DFT results

Task: estimate the RPBE//rev-vdW-DF2 result for CH2OH adsorbed on Ru(0001) precovered with 1.3 (Cp) per nm² (1.59 nm² cell) (remark: the same calculation in rev-vdW-DF2 missed its lab check on clean surfaces; the clean surface's cell may differ in width).
Answer: adsorption energy difference from the bare surface (positive if weaker) 0.11 eV

Task: estimate the r2SCAN+rVV10//rev-vdW-DF2 result for CH3CHOH* on Rh(111) at an EtCp precoverage of 1.9 nm⁻² (A = 1.57 nm²) (remark: the same calculation in rev-vdW-DF2 missed its lab check on clean surfaces; the slab's lower magnetic state isn't used; the clean surface's cell may differ in width).
Answer: adsorption energy difference from the bare surface (positive if weaker) 0.32 eV